{"formula": "GSF configuration at 50% of the 1/6[11-2] slip vector on (111) in a chemically disordered fcc Cu0.917Ga0.083 alloy", "case": "without segregation", "xc": "RPBE on r2SCAN geometries", "remark": "not checked against measurements", "GSF energy [mJ/m²]": 128}
{"formula": "GSF configuration at 50% of the 1/6[11-2] slip vector on (111) in a chemically disordered fcc Ag0.917Sn0.083 alloy", "case": "without segregation", "xc": "PBEsol on r2SCAN geometries", "remark": "not checked against measurements", "GSF energy [mJ/m²]": 94.4}